Simulation summary

[r2SCAN] monoclinic Sr2SiCN4 (C2/m, no. 12), -0.8% (001) biaxial strain: harmonic mean of the directional hole effective masses = 1.304 m₀, elastic strain energy = 0.625 meV atom⁻¹, average in-plane stress (σxx + σyy)/2 (tensile > 0) = -0.640 GPa
[LDA] trigonal InGa7Se7S (P3m1, no. 156): harmonic mean of the directional hole effective masses = 0.231 m₀